DFT results

Calculations on TiCrC<sub>2</sub> in #166 (ε_[0001] = -3.6%, uniaxial) with PBE (remark: without LO-TO splitting) yield a highest Γ-point phonon frequency of 735 cm-1.

Calculations on CuPt-ordered GaAlAs2 in R3m (+1.5% uniaxial strain along [0001]) with PBE yield a length of lattice vector a of 4.057 Å, a c of 20.21 Å, a theoretical density of 4.263 g cm⁻³, a mean nearest-neighbor separation of 2.493 Å, a minimum first-shell distance around As of 2.488 Å and a distance from arsenic to the furthest atom in its first coordination sphere of 2.521 Å.

With LDA, we obtain for SnSi<sub>4</sub>C<sub>5</sub> in #119 ((100) in-plane biaxial strain of +0.75%) (remark: doubtful) a m<sub>h</sub>* (harmonic average over directions) of 0.539 m₀.

With PBEsol, we obtain for Hf<sub>3</sub>V<sub>2</sub>N<sub>5</sub> in #166 ((0001) in-plane biaxial strain of +2%) a volume per atom of 10.5 Å³ per atom.

Calculations on Ba<sub>2</sub>TaIrO<sub>6</sub> in #123 (+4.5% biaxial strain in (001), no Poisson relaxation) with r²SCAN yield an elastic strain energy of 65.34 meV atom⁻¹ and a ⟨σ<sub>∥</sub>⟩ (tension positive) of 15.56 GPa.

Calculations on wurtzite indium(III) nitride in #186 ((10-10) in-plane biaxial strain of -2.25%) with WC yield a lowest q = 0 optical phonon frequency ν<sub>opt</sub> (minus sign if imaginary) of 80.73 cm-1.

With MACE-MPA-0 (machine-learned potential), we obtain for ZnAuAlO4 in R3m a volume per atom of 11.8 Å³ per atom.

Calculations on rhombohedral aluminium carbide in #166 ((0001) in-plane biaxial strain of -3%) with PBE yield an ε<sub>⊥</sub> (normal to the (0001) plane) of 0.930 %.

With PW91, we obtain for TiSiO<sub>4</sub> (titanium orthosilicate) in #216 a theoretical VBM–CBM gap of 4.18 eV.

With PBE, we obtain for an isolated sheet of Re<sub>3</sub>S<sub>4</sub>Se<sub>2</sub> (in the W<sub>3</sub>S<sub>4</sub>Se<sub>2</sub> lattice) a mean nearest-neighbor separation of 2.412 Å, a thickness between the outermost atoms of 3.423 Å and a Re-site bond length averaged over the 6 nearest neighbours of 2.457 Å.

With LDA, we obtain for BaSrHf2O6 in P4/mmm (remark: doubtful) a m<sub>h</sub>* (harmonic average over directions) of 1.186 m₀.

With AM05, we obtain for Ni<sub>2</sub>VSb in #225 a total magnetic moment per atom of 0.39 μB/atom.